Calculated properties

the hcp Ru(0001) / Si-terminated fluorite NiSi2(111) junction, listed from the bottom up, matched at 13:7 surface cells, strained by up to 1.7%, each crystal's close-packed rows turned from the last one's by 5° / r²SCAN (remark: an idealized interface) / net Bader charge per area of the lower Ru -2.6 e/nm² / net Bader charge per area of the upper NiSi2 2.6 e/nm²
the hcp Ru(0001) / about 10 Å of melt-quenched Ta2ON / hcp Ru(0001) junction, the lowest in energy of 3 small samples, listed from the bottom up, close-packed rows parallel / r²SCAN (remark: a learned potential made the glass) / net Bader charge per area of the lower Ru -5.4 e/nm² / net Bader charge per area of the Ta2ON 10.2 e/nm² / net Bader charge per area of the upper Ru -4.9 e/nm²
hcp Ru(0001) / ~10 Å melt-quenched Ta2N / hcp Ru(0001) junction, the lowest in energy of 3 small samples, listed from the bottom up, close-packed rows parallel / r²SCAN (remark: a learned potential made the glass; the film is partly ordered) / net Bader charge per area of the lower Ru -4.7 e/nm² / net Bader charge per area of the Ta2N 8.9 e/nm² / net Bader charge per area of the upper Ru -4.2 e/nm²
the hcp Ru(0001) / 4 atomic planes of CsCl-type NiAl(110) / hcp Ru(0001) junction, listed from the bottom up, matched at 13:7:13 surface cells, strained by up to 1.5%, close-packed rows parallel / r²SCAN (remark: an idealized interface) / net Bader charge per area of the lower Ru -5.1 e/nm² / net Bader charge per area of the NiAl 10.3 e/nm² / net Bader charge per area of the upper Ru -5.1 e/nm²